First-principles data

Compound	Symmetry	Case	Theory	Remark	Result
Ga vacancy near the interface of SiO₂ on the polar faces of Al₀.₂₅Ga₀.₇₅N	-	in Al₀.₂₅Ga₀.₇₅N, 1.2 Å from interface 2 (Al₀.₂₅Ga₀.₇₅N (0001̄), N face, against SiO₂), 4 N neighbours	HSE06 hybrid DFT	one site in one model; a metastable level; includes a wider rearrangement of the stack; not converged with the cell's size; this method missed its lab check	ε(+1/0) − E_VBM, Al₀.₂₅Ga₀.₇₅N 2.02 eV; energy from the +1/0 defect transition level up to the Al₀.₂₅Ga₀.₇₅N CBM 1.70 eV; trap energy ET − EV for the +1/0 transition, with respect to the a-SiO₂ valence band 2.91 eV; (+1/0) charge transition level below the CBM of amorphous SiO₂ 4.56 eV
cubic yttrium sesquioxide	Ia3̄, #206	Hf_Y-F_O associate, charge -1, spin 1/2, on the Y site with 6 O at a mean 2.28 Å, about C1 symmetry, nucleus: O with 4 Y at 2.22 to 2.30 Å, 4.07 Å from the atom with the most spin	r2SCAN on HSE06 geometries	in a test radical the isotropic part was over 25% off the all-electron value	¹⁷O A_iso -19.4 MHz; axial component of the ¹⁷O hyperfine tensor, (A∥ − A_iso)/2 -4.16 MHz
rhombohedral diantimony tritelluride	R3̄m, #166	Niᵢ, chemical potentials referenced to the elemental phases	r2SCAN+rVV10 with HSE06 band edges	an unsure finite-size correction; a lower state may be missing; not checked against measurements	E_form (EF at midgap) 0.75 eV; preferred defect charge q with the electron chemical potential at mid-gap 0.00 e
m-hafnium(IV) oxide	-	Va_O-W_Hf associate, charge -1, spin 3/2, on the O site with 3 Hf at a mean 2.08 Å, about C1 symmetry, nucleus: Hf with 6 O at 2.04 to 2.25 Å, 2.95 Å from the atom with the most spin	r2SCAN on HSE06 geometries	hardly checked against measurements for such a metal; the isotropic part lacks core polarization	¹⁷⁷Hf isotropic hyperfine parameter a_iso -14.9 MHz; ¹⁷⁷Hf anisotropic hyperfine parameter b (A∥ = a + 2b) 0.59 MHz
a-InGaZnO₄	-	In atom (with a share of the trapped electrons; neighbours O at 2.21, 2.25, 2.26 and 2.28 Å; nearest metal In at 2.83 Å; 1.59 Å from the defect) at an O vacancy with one H 3.5 Å away (charge -1; as H on metal; the missing O was bonded to 3 In and 1 Ga; the metals nearest to the vacant site are In at 1.6 Å, In at 1.8 Å, In at 2.2 Å, Zn at 3.5 Å and Ga at 3.6 Å)	HSE06 ΔSCF on r2SCAN geometries	not checked against measurements; a learned potential made the glass; metals trap two of the electrons, and in HSE06 such forms are almost never as stable as charge +1; without the cell's charged background, about 0.2 eV higher per unit of positive charge	In 3d core-level shift (CLS) from the mean In binding energy in the pristine film -0.14 eV
ZrO₂ (tetragonal, P42/nmc) with [Ce] = 12.5% of cation sites and the dopants filling consecutive cation planes normal to the FE-phase a axis one by one	-	Zr₂₈Ce₄O₆₄ supercell, cell shape and volume relaxed to zero stress	r2SCAN+rVV10	not checked against measurements	average ion-clamped dielectric constant ε∞ 5.35
amorphous indium zinc oxide with an atomic In:Zn ratio of 1:1	-	O atom (bonded to 4 In; 2.53 Å from the defect) at an O vacancy holding two H (charge 0; as two H on metals; the missing O was bonded to 2 In and 2 Zn; nearest metals Zn at 2.0 Å, In at 2.1 Å, Zn at 2.5 Å, In at 2.7 Å and In at 3.4 Å)	HSE06 on r2SCAN geometries	such values missed their lab check; a learned potential made the glass; the structure isn't a minimum in HSE06	¹⁷O QCC (C_Q) 2.26 MHz
clean β-Ga₂O₃ (010) surface after reconstruction	-	recoil ejection of O from the surface, PKA: outermost O, 2 O-Ga bonds to the surface, recoil energy 9.37 eV at polar angle 25° from the outward normal, random unblocked azimuth, 1.37 nm² cell, 0 K, single MD trajectory	r2SCAN molecular dynamics	-	force on oxygen directed back towards the surface at 6.11 fs 3.42 eV/Å; force on oxygen directed back towards the surface at 11.99 fs 3.21 eV/Å; force on oxygen directed back towards the surface at 18.6 fs 2.88 eV/Å; force on oxygen directed back towards the surface at 28.5 fs 2.10 eV/Å; force on oxygen directed back towards the surface at 39.74 fs 1.36 eV/Å; force on oxygen directed back towards the surface at 53.99 fs 0.62 eV/Å
an intermediate of the gas-phase protolysis TaI5 + HN(CH3)2 → Ta(N(CH3)2)I4 + HI	-	singlet, whose only reacting bonds are the old H-N and the new Ta-N	ωB97X-D3(BJ)	-	separation of the hydrogen and iodine atoms between which the reaction forms a bond 2.19 Å; bond order (Mayer) of the H–I bond formed on going from reactants to products 0.51
an In vacancy near the interface of Al2O3 on In-terminated InP(001)	-	0.2 Å into the InP from interface 1, the upper cation-terminated (001) face of InP against Al2O3, at a site bonded to 3 O + 2 P	HSE06 hybrid DFT	one site in one model; one charge is only metastable; the defect moves or rebonds away from this site; includes a wider rearrangement of the stack; this method missed its lab check	trap energy ET − EV for the +1/0 transition, with respect to the a-Al₂O₃ valence band 4.97 eV; (+1/0) charge transition level below the CBM of amorphous Al₂O₃ 0.47 eV
antipolar orthorhombic (Pbca) HfO2 with N on 1.56% of the anion sites and F on 1.56% of the anion sites	-	stress-free, Hf32O62NF cell	r2SCAN+rVV10	not checked against measurements	ΔE vs. Pca2_1 -17.9 meV per formula unit
C-substituted cubic BN (F-43m) ([C] = 2.7×10²¹ cm⁻³, 3.12% of N sites)	-	neutral impurities periodically arranged on sites of -43m symmetry, undoped crystal's r2SCAN cell dimensions, no spin-orbit interaction	HSE06 on r2SCAN geometries	not checked against measurements; another form is close in energy, and other methods may prefer it	penetration of the Fermi level into the valence band of the impurity-free host with as many holes in a uniform negative background 0.348 eV